DFT results

| Compound | Symmetry | System | Functional | Remark | Result |
|---|---|---|---|---|---|
| orthorhombic CGe2Si3 | Imm2, No. 44 | under biaxial strain of +1.5% in the (001) plane | SevenNet-l3i5 (machine-learned potential) | doubtful: it relaxed to a cell whose proportions differ from the given one's by over 8% | energy relative to the unstrained structure 2.873 meV/atom; average in-plane stress (tensile positive) 1.736 GPa |
| rhombohedral Cd7S6Se | R3m, No. 160 | under biaxial strain of -1% in the (0001) plane | PET-OMAD-S (machine-learned potential) | - | energy relative to the unstrained structure 1.513 meV/atom; average in-plane stress (tensile positive) -0.958 GPa |
| LaH2F | P6/mmm | -1% uniaxial strain along [11-20] | DFT (PBEsol) | - | energy relative to the unstrained structure 0.644 meV/atom; uniaxial stress (+ tensile, − compressive) -1.000 GPa |
| delafossite copper indium oxide | R-3m, No. 166 | under biaxial strain of +2.25% in the (0001) plane | DFT (PBE) | - | energy relative to the unstrained structure 7.449 meV/atom; average in-plane stress (tensile positive) 3.613 GPa |
| CdZnTeSe | R3m | +2.4% shear strain between [1-100] and [0001] | PET-OMAD-S+D3(BJ) (machine-learned potential) | - | energy relative to the unstrained structure 0.713 meV/atom; shear stress σs 0.350 GPa |
| tetragonal Al2FeLa3O9 | P4/mmm, No. 123 | uniaxially strained by +3% along [001] | CHGNet 0.3.0 (machine-learned potential) | - | energy relative to the unstrained structure 6.257 meV/atom; uniaxial stress (+ tensile, − compressive) 5.637 GPa |
| MgBrI | P3m1 | +1.6% uniaxial strain along [11-20], other dimensions held | PET-MAD-S 1.6+D3(BJ) (machine-learned potential) | - | energy relative to the unstrained structure 1.283 meV/atom; uniaxial stress (+ tensile, − compressive) 0.835 GPa |
| ZrPtSi2 | Pmn21 | +1.2% biaxial strain in the (001) plane | MACE-MPA-0 (machine-learned potential) | - | energy relative to the unstrained structure 3.285 meV/atom; average in-plane stress (tensile positive) 2.751 GPa |